Calculated properties

## CaMgIr2Ga2 (space group P-3m1)
DFT-r2SCAN results
field gradient Vzz (Ir): 0.38 ×10²¹ V/m²
field gradient's asymmetry (Ir): 0.00
quadrupole coupling size (Ir): 7.49 MHz
highest NQR line (Ir): 3.74 MHz